Computed values

Q: What does PBEsol+D3(BJ) give for In4Ga4Se7Te in P3m1, trigonal (remark: doubtful: it includes the strain energy of another functional's geometry)?
A: The formation energy is -0.41 eV/atom.

Q: What does rVV10 give for HfMo2Se8 in P-3m1, trigonal?
A: The formation energy is -0.24 eV/atom.